CH2CHCHCCH2 adsorbed on Ni/Si-terminated NiSi(010) (axes b < a < c) was studied in detailed balance with unit sticking on RPBE//rev-vdW-DF2 (remark: the same calculation in rev-vdW-DF2 missed its lab check on binding energies), where its log10(kd/s⁻¹) for desorption at 200 °C equals 0.1, its log10(kd/s⁻¹) for desorption at 300 °C equals 3.6 and its log10(kd/s⁻¹) for desorption at 400 °C equals 6.0.

Within PBEsol on rescaled r2SCAN geometries (VASP), In_Si at the (4,1) SF on (0001) in SiC (carborundum) [P6_3mc, hexagonal] (4H polytype, Zhdanov notation read towards the Si face, charge state -1) (remark: not checked against measurements; uncertain by about 0.005 eV from the potential step across the fault) is found to have a segregation energy (on the site nearest the fault plane, negative if bound, from the bulk's hexagonal site, from the side of the polar fault on which the guest's energy is lower) of 0.025 eV and a segregation energy (on the lowest site near the fault, negative if bound, from the bulk's hexagonal site, from the side of the polar fault on which the guest's energy is lower) of -0.067 eV.